Q: What does ωB97M-V//ωB97X-D3(BJ) give for the product complex of the gas-phase protonolysis V(N(CH3)2)4 + HCOOH → V(N(CH3)2)3(HCOO) + HN(CH3)2 (doublet state) (remark: not checked against measurements)?
A: The ΔH_298 with respect to the isolated reactants is -103.1 kJ mol⁻¹.

Q: What does ωB97M-V//ωB97X-D3(BJ) give for the reactant complex of the gas-phase abstraction Rh(EtCp)(CO)2 + Cl → Rh(cyclo[C(CHCH3)CHCHCHCH])(CO)2 + HCl (doublet) (remark: not checked against measurements)?
A: The ΔH_298 with respect to the isolated reactants is -156.5 kJ mol⁻¹.

Q: What does r2SCAN-D4//ωB97X-D3(BJ) (ωB97X-V for some structures) give for the product complex of the gas-phase ligand exchange WHBr4 + AlH3 → WH2Br3 + AlH2Br (doublet) (remark: not checked against measurements; strong spin-orbit coupling is left out)?
A: The ΔH_298 with respect to the isolated reactants is -218.4 kJ mol⁻¹.

Q: What does PW6B95-D3(BJ)//ωB97X-D3(BJ) give for the MoH3Cl···AlH2Cl product complex formed by gas-phase ligand exchange between MoH2Cl2 and AlH3 (triplet spin state) (remark: not checked against measurements)?
A: The ΔH_298 with respect to the isolated reactants is -177.8 kJ mol⁻¹.

Task: estimate the ωB97M-V//ωB97X-D3(BJ) result for the Ti(CH3)Cl3···Cl pre-reaction complex for gas-phase abstraction leading to Ti(CH2)Cl3 + HCl (doublet state) (remark: not checked against measurements).
Answer: ΔH_298 with respect to the isolated reactants -37.5 kJ mol⁻¹

Q: What does PW6B95-D3(BJ)//ωB97X-D3(BJ) give for the reactant complex of the gas-phase protolysis Nb((CH3)3CN)(N(CH3)2)3 + CH3OH → Nb((CH3)3CN)(N(CH3)2)2(CH3O) + HN(CH3)2 (spin singlet) (remark: not checked against measurements)?
A: The ΔH_298 with respect to the isolated reactants is -28.7 kJ mol⁻¹.

Task: estimate the r2SCAN-D4//ωB97X-D3(BJ) result for the reactant complex of the gas-phase protolysis MoO(OH)2Cl2 + H2O → MoO(OH)3Cl + HCl (singlet) (remark: not checked against measurements).
Answer: ΔH_298 with respect to the isolated reactants -40.9 kJ mol⁻¹

Q: What does r2SCAN-D4//ωB97X-D3(BJ) give for the reactant complex of the gas-phase ligand exchange Al(CH3)2Cl + Al(N(CH3)2)3 → Al(N(CH3)2)(CH3)2 + Al(N(CH3)2)2Cl (singlet) (remark: not checked against measurements)?
A: The ΔH_298 with respect to the isolated reactants is -150.4 kJ mol⁻¹.

Q: What does PW6B95-D3(BJ)//ωB97X-D3(BJ) give for the Ru(C2H5)Cl3···Zn(C2H5)Cl product complex formed by gas-phase ligand exchange between RuCl4 and Zn(C2H5)2 (spin singlet) (remark: not checked against measurements; a ground state's spin is unsure)?
A: The ΔH_298 with respect to the isolated reactants is -233.8 kJ mol⁻¹.

Task: estimate the PW6B95-D3(BJ)//ωB97X-D3(BJ) result for an intermediate of the gas-phase addition Mo((CH3)3CN)2Cl2 + BH3 → MoH(BH2NC(CH3)3)((CH3)3CN)Cl2 (S = 0, new bonds formed and old bonds not yet broken) (remark: not checked against measurements).
Answer: ΔH_298 with respect to the isolated reactants -132.3 kJ mol⁻¹

Q: What does PW6B95-D3(BJ)//ωB97X-D3(BJ) give for an intermediate of the gas-phase ligand exchange Ru(CH2CHCH2)2(cod) + AlCl3 → Ru(CH2CHCH2)(cod)Cl + Al(CH2CHCH2)Cl2 (singlet, with both the old and the new bonds; cod: 1,5-cyclooctadiene) (remark: not checked against measurements)?
A: The ΔH_298 with respect to the isolated reactants is -62.6 kJ mol⁻¹.

Q: What does r2SCAN-D4//ωB97X-D3(BJ) give for an intermediate of the gas-phase ligand exchange Mo(CH2CHCH2)Cp(CO)2 + Al(CH3)2Cl → MoCpCl(CO)2 + Al(CH2CHCH2)(CH3)2 (singlet, with both the old and the new bonds) (remark: not checked against measurements)?
A: The ΔH_298 with respect to the isolated reactants is 6.7 kJ mol⁻¹.